Simulation summary

## cubic TiCu$_2$Al in Fm$\bar{3}$m, point defect Zr$_\text{Ti}$, on 1 of 8 sublattice sites
N12 results
ΔE$_{sub}$: -0.16 eV

## orthorhombic CsO4I in Pnma, (001) surface, 7.2 Å film
PET-OMat-S (machine-learned potential) results
surface energy: 0.08 J/m²

## rhombohedral InAl$_3$PAs$_3$ (11$\bar{2}$0) in R3m, 10.1 Å thick
HISS results
remark: doubtful: it includes the strain energy of another functional's geometry
surface energy: 0.86 J/m²

## Co5Ni2Al7 in C2/m
DFT (PBEsol) results
density of states within about 0.4 eV of the Fermi energy: 0.571 states/eV per atom
DOS spin polarization near E$_F$: 2.50 %
maximum atom-resolved spin moment: 0.117 Bohr magnetons